Simulation summary

At the DFT-r2SCAN level, ZnNiRuTa in F-43m, cubic shows a DOS within ~0.2 eV of E_F of 0.705 states/eV per atom and an avg. Fermi velocity v_F of 3.561 10⁵ m/s.

According to DFT-PBEsol, ScOBr in P4/nmm (remark: without LO-TO splitting) has a highest-frequency Γ mode without LO–TO splitting of 596 cm^-1.

According to GAM, CaAuAgGeTe4 in I-4, tetragonal (remark: doubtful: the gap is so narrow that the bands may be inverted) has a conduction-band effective mass of 0.07 mₑ.

According to DFT-HSE06, Pt2Ta in Immm, orthorhombic has a DOS within ~0.2 eV of E_F of 0.418 states/eV per atom, an avg. Fermi velocity v_F of 7.433 10⁵ m/s, a G_H of 116.0 GPa, a polycrystalline Young's modulus (Hill) of 305.8 GPa, a Voigt-Reuss-Hill Poisson ratio ν_VRH of 0.318 and an isotropic aggregate V_P of 4.646 km/s.